First-principles data

[DFT (r2SCAN)] MgGaAs (C2), (100) surface, 3.7 Å film: electron affinity = 4.30 eV